Computed values

When the reaction N-SiH2I* + NH2 → N-SiHI* + NH3 (hydrogen abstraction by a radical; following N-H* + SiH2I2 → N-SiH2I* + HI; the grafted Si is bonded to one NH of the surface) on (0001) surface of β-Si3N4 covered with NH2 (6.0 nm⁻²) and NH (6.0 nm⁻²) (1.50 nm² supercell) is calculated with r2SCAN+rVV10 (remark: not checked against measurements), the activation energy Ea measured from the adsorbed state is 0.08 eV, the ΔETS (vs. separated reactants) is -0.17 eV, the reverse barrier from the adsorbed products is 1.07 eV and the overall energy barrier including desorption (largest rise from any state to a subsequent one) is 0.32 eV.